Computed values

- magnesium zinc telluride MgZn2Te3 (space group P3m1), point defect P_Te (next to 1 Mg and 3 Zn), 8.33% P doping: DFT-r2SCAN (remark: doubtful) net spin moment of the cell 0.442 μB, largest spin moment on one atom 0.051 μB